Simulation summary

the BF adsorbate on Rh(100) was studied in RPBE//rev-vdW-DF2 (remark: the same calculation in rev-vdW-DF2 missed its lab check), where its reaction energy to form it from the gases BH$_3$, HF and H$_2$ equals -2.93 eV.
CH$_2$CH$_2$I on the (0001) surface of ruthenium precovered with 2.0 CH$_2$CHCHCH$_2$ species per nm² (cell cross-section 1.02 nm^2) was studied in r2SCAN+rVV10//rev-vdW-DF2 (remark: the same calculation in rev-vdW-DF2 missed its lab check on clean surfaces; an adsorbed state may be short-lived), where its reaction energy to form it from the gases CH$_4$, HI and H$_2$ equals 0.84 eV.
adsorbed CHOH on Ir(111) with preadsorbed Cl at 7.8 atoms/nm² (cell cross-section 1.03 nm^2) was studied in r2SCAN+rVV10//rev-vdW-DF2 (remark: the same calculation in rev-vdW-DF2 missed its lab check on clean surfaces; the layer rearranges into a higher form than its reference, and a lower one may exist; the search may have missed a lower arrangement of the layer), where its reaction energy to form it from the gases CH$_4$, H$_2$O and H$_2$ equals 1.17 eV and its change in adsorbate binding energy from the clean surface (positive = weakened, negative = strengthened) equals 0.20 eV.
NiCl adsorbed on Al/Ni-terminated NiAl(110) precovered with 12.8 H per nm² (0.94 nm² cell) was studied in r2SCAN+rVV10//rev-vdW-DF2 (remark: the same calculation in rev-vdW-DF2 missed its lab check on clean surfaces), where its formation energy relative to Ni(s), HCl(g) and H$_2$(g) equals -0.73 eV and its change in adsorbate binding energy from the clean surface (positive = weakened, negative = strengthened) equals -0.34 eV.